{"compound": "Cd₃PtAu₂", "space_group": "P4/mmm, no. 123", "method": "DFT (LDA)", "theoretical electronic band gap [eV]": 0.00}
{"compound": "LaYMgAl", "space_group": "P4mm, no. 99", "system": "lattice parameters set to LaYAgAl values", "method": "DFT-PBEsol", "remark": "doubtful", "⟨vF⟩ [10⁵ m/s]": 2.259}
{"compound": "Nb3Ti4Ge4", "space_group": "Immm", "method": "SevenNet-l3i5 (machine-learned potential)", "lowest ω_opt(Γ) (< 0 if imaginary) [1/cm]": 50.49}
{"compound": "CrAu₃", "space_group": "P6₃/mmc, no. 194", "system": "parallel spins", "method": "DFT-PBEsol", "volume per atom [Å3/atom]": 16.5}